Simulation summary

HfO8SiZr2 (C2/m) (-3% uniaxial strain along [100], other dimensions held) was studied in PET-OMat-S+D3(BJ) (machine-learned potential), where its energy relative to the unstrained cell equals 8.288 meV/atom and its uniaxial stress, positive in tension equals -7.860 GPa.